When *CH3CH + *O → *CH2CH + *OH on Ru(10-15) is calculated with rev-vdW-DF2, the C-H distance in the transition state (breaking bond) is 1.50 Å, the H-O distance in the transition state (forming bond) is 1.27 Å, the magnitude of the transition state's imaginary frequency (rigid slab) is 1435 cm-1, the net Bader charge on the adsorbate in the transition state is -0.98 e and the zero-point correction to the forward barrier is -0.11 eV.